DFT results

With PBEsol+D3(BJ), we obtain for the (112̄0) surface plane of Al₂ZnBa [No. 166] (8.6 Å film) (remark: doubtful: it includes the strain energy of another functional's geometry) a surface energy of 1.0 J/m2. Calculations on the (001) surface plane of Sc₃SiSe [No. 11] (15.1 Å film) with HSE06 (remark: doubtful: it includes the strain energy of another functional's geometry) yield a surface energy of 0.8 J/m2. Calculations on the (101̄0) surface plane of In₃RuY₃Ge₂ [No. 189] (6.3 Å film) with PBEsol yield a surface energy of 1.2 J/m2. Calculations on the (110) surface plane of W₅As₄ [No. 87] (6.8 Å film) with PBEsol yield a surface energy of 1.3 J/m2.